| formula | symmetry | system | method | remark | result |
|---|---|---|---|---|---|
| B-Ta2O5 | - | Cu on the Ta site (Cu_Ta), with the pure elements as reservoirs | rev-vdW-DF2 with HSE06 band edges | not checked against measurements | midgap formation energy 9.97 eV; lowest-formation-energy charge state at midgap -3 e |
| c-BP | - | C on the P site (C_P), with the pure elements as reservoirs | HSE06 | not checked against measurements | midgap formation energy 2.29 eV; lowest-formation-energy charge state at midgap -1 e; formation energy in the -1 charge state with the Fermi level at the valence band maximum 3.27 eV |
| 3R-MoS2 | - | Mg on the Mo site (Mg_Mo), with the pure elements as reservoirs | HSE06 | a lower state may be missing; a hybrid suits this metal reservoir poorly; not checked against measurements | midgap formation energy 3.39 eV; lowest-formation-energy charge state at midgap -1 e; formation energy in the -1 charge state with the Fermi level at the valence band maximum 4.06 eV; formation energy in the -2 charge state with the Fermi level at the valence band maximum 4.78 eV |
| YAl3N4 | Cm | Mn on Y's site, an ordered alloy, with the pure elements as reservoirs | HSE06 | a hybrid suits this metal reservoir poorly; not checked against measurements | midgap formation energy 1.23 eV; lowest-formation-energy charge state at midgap 0.00 e; formation energy in the +2 charge state with the Fermi level at the valence band maximum -0.70 eV; formation energy in the +1 charge state with the Fermi level at the valence band maximum -0.07 eV; formation energy in the 0 charge state with the Fermi level at the valence band maximum 1.23 eV; formation energy in the -1 charge state with the Fermi level at the valence band maximum 3.33 eV |
| HfZrO4 | Cmmm, no. 65 | Cr at an interstitial site (Cr_i), with the pure elements as reservoirs | rev-vdW-DF2 with HSE06 band edges | a lower state may be missing; not checked against measurements | midgap formation energy 0.05 eV; lowest-formation-energy charge state at midgap 3 e |
| h-BN | P63/mmc, no. 194 | Be on the B site (Be_B), with the pure elements as reservoirs | HSE06 | not checked against measurements | midgap formation energy 1.89 eV; lowest-formation-energy charge state at midgap -1 e; formation energy in the 0 charge state with the Fermi level at the valence band maximum 3.83 eV; formation energy in the -1 charge state with the Fermi level at the valence band maximum 4.65 eV |
| GeSi3 | P-4m2, no. 115 | Ar at an interstitial site (Ar_i), an ordered alloy, with the pure elements as reservoirs | rev-vdW-DF2 with HSE06 band edges | a lower state may be missing; not checked against measurements | midgap formation energy 5.51 eV; lowest-formation-energy charge state at midgap 0.00 e |
| tetragonal PbTiO3 | P4mm | Sn on Ti's site, with the pure elements as reservoirs | HSE06 | a hybrid suits this metal reservoir poorly; not checked against measurements | midgap formation energy 5.24 eV; lowest-formation-energy charge state at midgap 0.00 e; formation energy in the 0 charge state with the Fermi level at the valence band maximum 5.24 eV |
| rutile GeO2 | P42/mnm, no. 136 | Cl on the O site (Cl_O), with the pure elements as reservoirs | r²SCAN with HSE06 band edges | not converged with the cell's size; not checked against measurements | midgap formation energy 4.20 eV; lowest-formation-energy charge state at midgap 1 e |
| baddeleyite (ZrO2) | - | Cu on the Zr site (Cu_Zr), with the pure elements as reservoirs | rev-vdW-DF2 with HSE06 band edges | not checked against measurements | midgap formation energy 9.43 eV; lowest-formation-energy charge state at midgap -2 e |
| In4AsP3 | P-43m | Se on P's site, an ordered alloy, with the pure elements as reservoirs | rev-vdW-DF2 with HSE06 band edges | not checked against measurements | midgap formation energy -0.63 eV; lowest-formation-energy charge state at midgap 1 e |
| bixbyite In2O3 | Ia-3 | Ru on In's site, on the 8a site with 6 O neighbours at a mean 2.18 Å, with the pure elements as reservoirs | HSE06 | a hybrid suits this metal reservoir poorly; not checked against measurements | midgap formation energy 0.88 eV; lowest-formation-energy charge state at midgap 2 e; formation energy in the +3 charge state with the Fermi level at the valence band maximum -1.73 eV; formation energy in the +2 charge state with the Fermi level at the valence band maximum -1.73 eV; formation energy in the +1 charge state with the Fermi level at the valence band maximum -0.40 eV; formation energy in the 0 charge state with the Fermi level at the valence band maximum 2.00 eV |
| tetragonal BaTiO3 | - | Na on the Ti site (Na_Ti), with the pure elements as reservoirs | rev-vdW-DF2 with HSE06 band edges | the perfect host is probably unstable at 0 K; not checked against measurements | midgap formation energy 6.78 eV; lowest-formation-energy charge state at midgap -3 e |
| 2H-WSe2 | P63/mmc | interstitial Ru, with the pure elements as reservoirs | HSE06 | a lower state may be missing; a hybrid suits this metal reservoir poorly; not checked against measurements | midgap formation energy 3.46 eV; lowest-formation-energy charge state at midgap 0.00 e; formation energy in the +2 charge state with the Fermi level at the valence band maximum 2.56 eV; formation energy in the +1 charge state with the Fermi level at the valence band maximum 2.83 eV; formation energy in the 0 charge state with the Fermi level at the valence band maximum 3.46 eV; formation energy in the -1 charge state with the Fermi level at the valence band maximum 4.54 eV |
| C-type Y2O3 | - | Pt at an interstitial site (Pt_i), with the pure elements as reservoirs | rev-vdW-DF2 with HSE06 band edges | a lower state may be missing; not checked against measurements | midgap formation energy 3.93 eV; lowest-formation-energy charge state at midgap 0.00 e |
| hafnon (HfSiO4) | - | Mg at an interstitial site (Mg_i), with the pure elements as reservoirs | HSE06 | a lower state may be missing; not checked against measurements | midgap formation energy 0.59 eV; lowest-formation-energy charge state at midgap 2 e; formation energy in the +2 charge state with the Fermi level at the valence band maximum -6.62 eV; formation energy in the 0 charge state with the Fermi level at the valence band maximum 4.12 eV |
| alpha-AlF3 | R-3c, no. 167 | Ta at an interstitial site (Ta_i), with the pure elements as reservoirs | rev-vdW-DF2 with HSE06 band edges | a lower state may be missing; an unsure finite-size correction; not checked against measurements | midgap formation energy 5.73 eV; lowest-formation-energy charge state at midgap 2 e |
| CuAu-ordered GaAlAs2 | P-4m2, no. 115 | Au on the Al site (Au_Al), an ordered alloy, with the pure elements as reservoirs | rev-vdW-DF2 with HSE06 band edges | not checked against measurements | midgap formation energy 2.45 eV; lowest-formation-energy charge state at midgap -1 e |
| WO3 | P21/c, no. 14 | Nb on the W site (Nb_W), with the pure elements as reservoirs | rev-vdW-DF2 with HSE06 band edges | not checked against measurements | midgap formation energy -0.20 eV; lowest-formation-energy charge state at midgap -1 e |
| wurtzite BeO | - | H at an interstitial site (H_i), with the pure elements as reservoirs | r²SCAN with HSE06 band edges | not checked against measurements | midgap formation energy 2.79 eV; lowest-formation-energy charge state at midgap 1 e |
| rhombohedral YOF | R-3m | W on Y's site, with the pure elements as reservoirs | HSE06 | a hybrid suits this metal reservoir poorly; not checked against measurements | midgap formation energy 6.87 eV; lowest-formation-energy charge state at midgap 2 e; formation energy in the +3 charge state with the Fermi level at the valence band maximum -2.57 eV; formation energy in the +2 charge state with the Fermi level at the valence band maximum 0.24 eV; formation energy in the +1 charge state with the Fermi level at the valence band maximum 3.74 eV; formation energy in the -1 charge state with the Fermi level at the valence band maximum 13.88 eV |
| Dy2O3 | Ia-3 | interstitial Zn, with the pure elements as reservoirs | r²SCAN with HSE06 band edges | a lower state may be missing; the guest's 4f shell is frozen; not checked against measurements | midgap formation energy 1.69 eV; lowest-formation-energy charge state at midgap 2 e |
| cristobalite-like GeSe2 | I-42d, no. 122 | P on the Se site (P_Se), with the pure elements as reservoirs | rev-vdW-DF2 with HSE06 band edges | not checked against measurements | midgap formation energy 1.34 eV; lowest-formation-energy charge state at midgap -1 e |
| MgAl2O4 spinel | Fd-3m | Cu on Mg's site, with the pure elements as reservoirs | HSE06 | not checked against measurements | midgap formation energy 4.72 eV; lowest-formation-energy charge state at midgap 0.00 e; formation energy in the +1 charge state with the Fermi level at the valence band maximum 3.77 eV; formation energy in the 0 charge state with the Fermi level at the valence band maximum 4.72 eV; formation energy in the -1 charge state with the Fermi level at the valence band maximum 8.83 eV |